First-principles data

1. (11-2)-oriented (H3O)2ZrF6 surface [C2/c, monoclinic], outermost layer F, subsurface F, H and F: r²SCAN+rVV10 surface energy 0.40 J/m²
2. Si0.923Ti0.077C [F-43m, cubic], random alloy: DFT (r2SCAN) volume 10.5 Å³ per atom
3. (100)-oriented ScTiCu4 surface [P4/mmm, tetragonal], outermost layer ScCu2, subsurface TiCu2: DFT (r2SCAN) work function 3.69 eV
4. CoRu [Pmma, orthorhombic], dilute Cu solute: DFT (r2SCAN) (remark: it replaces Co; with a chemical potential of 0.0 eV for the replaced atom) heat of solution from its element 0.36 eV
5. (10-11)-oriented Zr5Ge3 surface [P6_3/mcm, hexagonal], outermost layer 2 Zr, subsurface Ge and, on the other side, outermost layer Ge, subsurface Zr: DFT (r2SCAN) mean surface energy 1.99 J/m², mean tensile surface stress averaged over directions 1.8 N/m
6. sodium lutetium sulfide [R-3m, rhombohedral], Zr-on-Lu substitution (Zr_Lu), in the growth limit that most favours this defect: r²SCAN with HSE06 band edges (remark: further charges may be stable) formation energy with Fermi level at valence band top (charge +1) -2.08 eV, formation energy with Fermi level at valence band top (charge -1) 3.48 eV, formation energy with Fermi level at valence band top (charge -2) 7.04 eV
7. ordered W0.5Mo0.5 [Fd-3m, cubic], dilute Cu solute: DFT (r2SCAN) (remark: it replaces Mo; with a chemical potential of 0.0 eV for the replaced atom) heat of solution from its element 1.32 eV
8. BaSrIrGe [R3m, rhombohedral]: r²SCAN+rVV10 formation energy -0.50 eV per atom